Q: What does r²SCAN give for PtCuGa4 in P4/mmm?
A: The field gradient Vzz (Cu) is 0.23 ×10²¹ V/m², the field gradient's asymmetry (Cu) is 0.00, the quadrupole coupling size (Cu) is 1.22 MHz, the highest NQR line (Cu) is 0.610 MHz, the field gradient Vzz (Ga) is 1.69 ×10²¹ V/m² and the field gradient's asymmetry (Ga) is 0.32.

Q: What does r²SCAN give for SrY2Si3O10 in P21/m, No. 11?
A: The field gradient Vzz (Sr) is 7.95 ×10²¹ V/m², the field gradient's asymmetry (Sr) is 0.88, the quadrupole coupling size (Sr) is 58.6 MHz, the highest NQR line (Sr) is 9.13 MHz, the field gradient Vzz (Y) is 9.43 ×10²¹ V/m² and the field gradient's asymmetry (Y) is 0.33.

Q: What does r²SCAN give for Y2CoGe4 in Amm2, No. 38?
A: The field gradient Vzz (Co) is -1.63 ×10²¹ V/m², the field gradient's asymmetry (Co) is 0.82, the quadrupole coupling size (Co) is 16.6 MHz and the highest NQR line (Co) is 3.30 MHz.

Q: What does r²SCAN give for Zr6CuZn5 in Immm, No. 71?
A: The field gradient Vzz (Cu) is 0.23 ×10²¹ V/m², the field gradient's asymmetry (Cu) is 0.44, the quadrupole coupling size (Cu) is 1.25 MHz and the highest NQR line (Cu) is 0.644 MHz.

Q: What does r2SCAN+rVV10 give for KMnZrSe3 in Cmcm, No. 63?
A: The field gradient Vzz (K) is 0.58 ×10²¹ V/m², the field gradient's asymmetry (K) is 0.70, the quadrupole coupling size (K) is 0.843 MHz, the highest NQR line (K) is 0.455 MHz, the field gradient Vzz (Mn) is -3.32 ×10²¹ V/m² and the field gradient's asymmetry (Mn) is 0.29.

Q: What does r²SCAN give for BaRhSiN in P4/nmm?
A: The field gradient Vzz (Si) is -5.12 ×10²¹ V/m², the field gradient's asymmetry (Si) is 0.00, the field gradient Vzz (N) is 0.11 ×10²¹ V/m², the field gradient's asymmetry (N) is 0.00, the quadrupole coupling size (N) is 0.054 MHz and the highest NQR line (N) is 0.041 MHz.

Task: estimate the r2SCAN+rVV10 result for Ba2PdBi5 in I4mm, No. 107.
Answer: field gradient Vzz (Ba) 3.84 ×10²¹ V/m², field gradient's asymmetry (Ba) 0.06, quadrupole coupling size (Ba) 21.9 MHz, highest NQR line (Ba) 11.0 MHz, field gradient Vzz (Pd) 2.16 ×10²¹ V/m² and field gradient's asymmetry (Pd) 0.00

Q: What does r2SCAN+rVV10 give for PbSiSe3 in C2/m, No. 12?
A: The field gradient Vzz (Pb) is 21.4 ×10²¹ V/m², the field gradient's asymmetry (Pb) is 0.91, the field gradient Vzz (Si) is -3.09 ×10²¹ V/m² and the field gradient's asymmetry (Si) is 0.66.

Q: What does r²SCAN give for AgGa5Bi in P4/mmm, No. 123?
A: The field gradient Vzz (Ag) is -1.13 ×10²¹ V/m², the field gradient's asymmetry (Ag) is 0.00, the field gradient Vzz (Bi) is 20.1 ×10²¹ V/m², the field gradient's asymmetry (Bi) is 0.00, the quadrupole coupling size (Bi) is 206 MHz and the highest NQR line (Bi) is 34.3 MHz.

Q: What does r²SCAN give for La2Al3Si in Pmm2, No. 25?
A: The field gradient Vzz (Si) is -1.10 ×10²¹ V/m² and the field gradient's asymmetry (Si) is 0.72.

Task: estimate the r²SCAN result for Nb3V2Ge3 in P63/mcm, No. 193.
Answer: field gradient Vzz (Nb) -1.36 ×10²¹ V/m², field gradient's asymmetry (Nb) 0.44, quadrupole coupling size (Nb) 10.6 MHz, highest NQR line (Nb) 1.73 MHz, field gradient Vzz (V) -4.25 ×10²¹ V/m² and field gradient's asymmetry (V) 0.00

Q: What does r²SCAN give for Mg2Rh2P in P4/mbm?
A: The field gradient Vzz (P) is 4.91 ×10²¹ V/m² and the field gradient's asymmetry (P) is 0.00.

Q: What does r²SCAN give for Ca2Pd17 in R-3m, No. 166?
A: The field gradient Vzz (Ca) is 1.00 ×10²¹ V/m², the field gradient's asymmetry (Ca) is 0.00, the quadrupole coupling size (Ca) is 0.984 MHz and the highest NQR line (Ca) is 0.211 MHz.

Task: estimate the r²SCAN result for Ti2Ta4In3C3 in C2/c.
Answer: field gradient Vzz (Ti) 1.72 ×10²¹ V/m², field gradient's asymmetry (Ti) 0.25, quadrupole coupling size (Ti) 10.3 MHz and highest NQR line (Ti) 2.19 MHz

Task: estimate the r²SCAN result for CuInCrS4 in Imma.
Answer: field gradient Vzz (Cu) -2.72 ×10²¹ V/m², field gradient's asymmetry (Cu) 0.33, quadrupole coupling size (Cu) 14.5 MHz, highest NQR line (Cu) 7.37 MHz, field gradient Vzz (In) 1.61 ×10²¹ V/m² and field gradient's asymmetry (In) 0.55

Q: What does r²SCAN give for Ni12Al3Sn in P4/mmm, No. 123?
A: The field gradient Vzz (Sn) is 2.64 ×10²¹ V/m² and the field gradient's asymmetry (Sn) is 0.00.

Task: estimate the r²SCAN result for Ag2InGa2 in C2/m, No. 12.
Answer: field gradient Vzz (Ag) 5.93 ×10²¹ V/m², field gradient's asymmetry (Ag) 0.41, field gradient Vzz (In) -16.8 ×10²¹ V/m², field gradient's asymmetry (In) 0.25, quadrupole coupling size (In) 314 MHz and highest NQR line (In) 52.0 MHz

Task: estimate the r²SCAN result for Y2NiPdC in P4/mmm.
Answer: field gradient Vzz (Y) -15.9 ×10²¹ V/m², field gradient's asymmetry (Y) 0.01, field gradient Vzz (Ni) -6.13 ×10²¹ V/m², field gradient's asymmetry (Ni) 0.00, quadrupole coupling size (Ni) 24.0 MHz and highest NQR line (Ni) 12.0 MHz

Q: What does r²SCAN give for Ag4TiS5 in I4, No. 79?
A: The field gradient Vzz (Ag) is 3.94 ×10²¹ V/m², the field gradient's asymmetry (Ag) is 0.55, the field gradient Vzz (Ti) is 0.39 ×10²¹ V/m², the field gradient's asymmetry (Ti) is 0.00, the quadrupole coupling size (Ti) is 2.35 MHz and the highest NQR line (Ti) is 0.504 MHz.

Task: estimate the r2SCAN+rVV10 result for ordered Ba0.25Sr0.75Te in Pm-3m, No. 221.
Answer: field gradient Vzz (Ba) 0.00 ×10²¹ V/m², field gradient Vzz (Sr) 0.072 ×10²¹ V/m², field gradient's asymmetry (Sr) 0.00, quadrupole coupling size (Sr) 0.531 MHz and highest NQR line (Sr) 0.089 MHz

Q: What does r²SCAN give for thallium indium disulfide (TlInS2) in R-3m, No. 166?
A: The field gradient Vzz (S) is -0.99 ×10²¹ V/m², the field gradient's asymmetry (S) is 0.00, the quadrupole coupling size (S) is 1.67 MHz and the highest NQR line (S) is 0.833 MHz.

Task: estimate the r²SCAN result for V4Cr2Ga in R-3m.
Answer: field gradient Vzz (Cr) 1.24 ×10²¹ V/m², field gradient's asymmetry (Cr) 0.00, quadrupole coupling size (Cr) 4.49 MHz, highest NQR line (Cr) 2.24 MHz, field gradient Vzz (Ga) 1.45 ×10²¹ V/m² and field gradient's asymmetry (Ga) 0.00

Task: estimate the r²SCAN result for Ca2RhH5 in I4mm.
Answer: field gradient Vzz (Ca) -0.78 ×10²¹ V/m², field gradient's asymmetry (Ca) 0.05, quadrupole coupling size (Ca) 0.774 MHz, highest NQR line (Ca) 0.166 MHz, field gradient Vzz (Rh) -6.03 ×10²¹ V/m² and field gradient's asymmetry (Rh) 0.00

Q: What does r²SCAN give for SrCu5P3 in Cmcm?
A: The field gradient Vzz (Sr) is -0.57 ×10²¹ V/m², the field gradient's asymmetry (Sr) is 0.76, the quadrupole coupling size (Sr) is 4.22 MHz and the highest NQR line (Sr) is 0.668 MHz.

Task: estimate the r2SCAN+rVV10 result for YbYCl6 in C2, No. 5.
Answer: field gradient Vzz (Y) 2.31 ×10²¹ V/m² and field gradient's asymmetry (Y) 0.22

Q: What does r²SCAN give for SrCoNiSi2 in I-4m2, No. 119?
A: The field gradient Vzz (Si) is 3.82 ×10²¹ V/m² and the field gradient's asymmetry (Si) is 0.18.

Task: estimate the r2SCAN+U result for PbGa2UI8 in P2/m, No. 10.
Answer: field gradient Vzz (Pb) -7.93 ×10²¹ V/m², field gradient's asymmetry (Pb) 0.46, field gradient Vzz (Ga) 3.73 ×10²¹ V/m², field gradient's asymmetry (Ga) 0.25, quadrupole coupling size (Ga) 15.4 MHz and highest NQR line (Ga) 7.79 MHz

Task: estimate the r2SCAN+rVV10 result for Sr3Cu2Cd2Sb4 in P-3m1, No. 164.
Answer: field gradient Vzz (Cu) 7.02 ×10²¹ V/m², field gradient's asymmetry (Cu) 0.00, quadrupole coupling size (Cu) 37.3 MHz, highest NQR line (Cu) 18.7 MHz, field gradient Vzz (Cd) 2.97 ×10²¹ V/m² and field gradient's asymmetry (Cd) 0.00

Task: estimate the r²SCAN result for Na3Sc2AlO6 in C2/m, No. 12.
Answer: field gradient Vzz (Sc) 3.34 ×10²¹ V/m², field gradient's asymmetry (Sc) 0.04, quadrupole coupling size (Sc) 17.7 MHz, highest NQR line (Sc) 3.80 MHz, field gradient Vzz (Al) 0.40 ×10²¹ V/m² and field gradient's asymmetry (Al) 0.60

Q: What does r²SCAN give for Hf2Cu2Zn in P4/mbm?
A: The field gradient Vzz (Hf) is -17.8 ×10²¹ V/m², the field gradient's asymmetry (Hf) is 0.83, the quadrupole coupling size (Hf) is 1447 MHz, the highest NQR line (Hf) is 287 MHz, the field gradient Vzz (Cu) is -2.19 ×10²¹ V/m² and the field gradient's asymmetry (Cu) is 0.23.

Task: estimate the r²SCAN result for BaCoUS3 in Cmcm.
Answer: field gradient Vzz (Ba) -3.99 ×10²¹ V/m², field gradient's asymmetry (Ba) 0.18, quadrupole coupling size (Ba) 22.8 MHz, highest NQR line (Ba) 11.4 MHz, field gradient Vzz (Co) 5.53 ×10²¹ V/m² and field gradient's asymmetry (Co) 0.39

Q: What does r²SCAN give for CaYSn2 in Pmc21, No. 26?
A: The field gradient Vzz (Ca) is -0.41 ×10²¹ V/m², the field gradient's asymmetry (Ca) is 0.30, the quadrupole coupling size (Ca) is 0.406 MHz, the highest NQR line (Ca) is 0.086 MHz, the field gradient Vzz (Y) is 1.52 ×10²¹ V/m² and the field gradient's asymmetry (Y) is 0.94.